1. B<sub>5</sub>P<sub>2</sub>AsSb<sub>2</sub> (R3m, #160), Bi on the Sb site (site 2 of 2), 1 in 6: optB88-vdW (remark: doubtful: it includes the strain energy of another functional's geometry) ΔE<sub>sub</sub> 1.28 eV